## FeNi3Pt4 [P-4m2]
WC results
density of electronic states g(E) within roughly 0.4 eV on either side of the Fermi level: 1.108 states/eV per atom
spin polarization near the Fermi level: -28.92 %
largest on-site spin moment: 3.039 μB

## Al6La [P4/nbm]
r2SCAN results
density of electronic states g(E) within roughly 0.4 eV on either side of the Fermi level: 0.249 states/eV per atom